Formula; Space group; Case; Theory; Remark; Result; experiment
KCd₄P₃; R3̄m, #166; -; PET-OMat-S (machine-learned potential); without LO-TO splitting; highest optical phonon frequency at Γ 258 cm⁻¹; -
Cr₂Ni₃O₈; Cmce, #64; -; PBE+U; -; net magnetic moment μ 0.61 μB/atom; -
GaAlPBi; Pm, #6; -; PBE; -; energy relative to the ordered Pmm2 structure 16.47 meV/atom; -
ZrPt₃Si₄; Pm, #6; +1.5% biaxial strain parallel to (001); PBEsol; -; "lattice parameter along the a axis 5.773 Å; unit-cell parameter b 3.678 Å; c 6.061 Å; density 10.18 g/cc; mean distance to the closest neighbouring atom 2.472 Å; distance from platinum to the closest atom in its first coordination shell 2.406 Å"; -
LuBi₂FeO₆; R3, #146; -; rSCAN; -; net magnetic moment μ 0.50 μB/atom; -
Pb₂Bi₂Se₅; P3̄m1, #164; -; LDA (VWN); -; calculated E_g^dir 0.288 eV; -
Fe₃PtNi₂; P4/mmm, #123; at the lattice parameters of Fe₃PtPd₂; PBEsol; -; net magnetic moment μ 1.73 μB/atom; -
TiOsTe; F4̄3m, #216; -; r²SCAN; -; electron effective mass 0.20 m₀; -
potassium arsenide (K₃As); Fm3̄m, #225; -; GW (G0W0@PBEsol); -; calculated E_g^dir 1.385 eV; -
Au₂CuInSn₄; P2/m, #10; under uniaxial strain of +2.25% in the [100] direction, other dimensions fixed; r²SCAN; -; "density of states within about 0.2 eV of the Fermi energy 0.412 states/eV per atom; energy relative to the unstrained structure 3.320 meV/atom; uniaxial stress (tension positive) 2.120 GPa"; -
HfNiGeSi; Pmn2₁, #31; (010) plane strained biaxially by +2.4%, remaining dimensions unchanged; AM05; -; density of states within about 0.2 eV of the Fermi energy 0.389 states/eV per atom; -
gray antimony (Sb); -; (0001) plane strained biaxially by +2%, remaining dimensions unchanged; r2SCAN+D3(BJ); -; calculated band gap E_g 0.00 eV; unstrained Sb (amorphous): band gap 0.1 eV